Within TASK, In on Al's site near the interface of Al2O3 on As-terminated In0.5Ga0.5As(001) (0.4 Å into the amorphous Al2O3 from interface 1, the upper As-terminated (001) face of In0.5Ga0.5As against Al2O3, at a site bonded to 4 O) (remark: one site in one model; includes a wider rearrangement of the stack; not converged with the cell's size; the same calculation in HSE06 missed its lab check) is found to have an E(0/-2) − EV, with EV of In0.5Ga0.5As of 0.40 eV.